Calculated properties

Calculations on hexagonal TaWS₄ in No. 187 (-0.5% (0001) biaxial strain) with r2SCAN meta-GGA yield an electronic density of states near the Fermi level (within about 0.2 eV) of 0.371 states/eV per atom.

With RPBE, we obtain for hexagonal TaNbP₂ in No. 187 an electronic density of states near the Fermi level (within about 0.2 eV) of 0.183 states/eV per atom and a Fermi velocity averaged over the Fermi surface of 3.326 10⁵ m/s.

Calculations on monoclinic Zr₃Ti₂N₅ in No. 12 with rev-vdW-DF2 yield an electronic density of states near the Fermi level (within about 0.2 eV) of 0.407 states/eV per atom.

Calculations on cubic Li₂InSn in No. 225 (under an applied pressure of 8 GPa) with DFT (PBEsol) yield an electronic density of states near the Fermi level (within about 0.2 eV) of 0.240 states/eV per atom.

Calculations on orthorhombic Pt₅PdGe₂Si in No. 38 (under an applied pressure of 9 GPa) with r2SCAN meta-GGA yield an electronic density of states near the Fermi level (within about 0.2 eV) of 0.201 states/eV per atom.

With rVV10, we obtain for HfZr3N4 in P-6m2 (remark: doubtful: the k-mesh, or the interpolation on it, may be too coarse) an electronic density of states near the Fermi level (within about 0.2 eV) of 0.282 states/eV per atom.

With r2SCAN meta-GGA, we obtain for HfZr2TiN4 in P2/m (+3.6% biaxial strain in the (001) plane, other dimensions held) an electronic density of states near the Fermi level (within about 0.2 eV) of 0.406 states/eV per atom, a ΔE vs. the undeformed cell of 51.27 meV atom⁻¹ and a mean in-plane stress σ_∥ (positive = tensile) of 18.99 GPa.

Calculations on tetragonal ZrRuPtSi₂ in No. 119 with MS2 yield an electronic density of states near the Fermi level (within about 0.2 eV) of 0.357 states/eV per atom.